First-principles data

amorphous InGaO_x (In/Ga = 1/5), O atom (bonded to 3 Ga; 3.39 Å from the defect) at an O vacancy holding one H (charge +1; as H on metal; the missing O was bonded to 1 In and 2 Ga; nearest metals Ga at 1.7 Å, In at 2.2 Å, Ga at 2.8 Å, Ga at 3.0 Å and Ga at 3.3 Å)
functional: DFT-r2SCAN
remark: such values missed their lab check; a learned potential made the glass; includes a lasting rearrangement of the glass
NQCC C_Q for ¹⁷O: 5.62 MHz
EFG tensor asymmetry: 0.21